r²SCAN gives a neutral Ga antisite on the Ti site in GaTi2 [I4/mmm] (cell size N_atoms = 27) a mean density of states in a window of roughly ±0.4 eV centred on EF of 0.655 states/eV per atom.

PBEsol+SOC predicts that Rh2YB2C [Fmmm] has a mean density of states in a window of roughly ±0.4 eV centred on EF of 0.366 states/eV per atom.

HISS predicts that a neutral Co monovacancy in CoIrSc2 [Fm-3m] (cell size N_atoms = 32) has a mean density of states in a window of roughly ±0.4 eV centred on EF of 0.380 states/eV per atom, a spin polarization P close to the Fermi level of -12.21 %, a total spin moment ms of the cell of 3.253 μB and a largest local spin magnetic moment μ_spin of 1.790 μB.

HSE gives neutral interstitial B in Pt14HfMg [P4/mmm] (cell size N_atoms = 32) a mean density of states in a window of roughly ±0.4 eV centred on EF of 0.688 states/eV per atom.

GGA-PBEsol gives CSi4 [Imm2] a mean density of states in a window of roughly ±0.4 eV centred on EF of 0.088 states/eV per atom.

r²SCAN+SOC predicts that a neutral vanadium antisite on the Pt site (site 1 of 2) in Pt6WV [P-6m2] (cell size N_atoms = 24) has a mean density of states in a window of roughly ±0.4 eV centred on EF of 0.784 states/eV per atom.

r²SCAN+SOC gives Al2W3Ti3 [R32] a mean density of states in a window of roughly ±0.4 eV centred on EF of 0.958 states/eV per atom.

GGA-PBEsol predicts that Zr3Pd2Zn [P4mm] has a mean density of states in a window of roughly ±0.4 eV centred on EF of 0.803 states/eV per atom.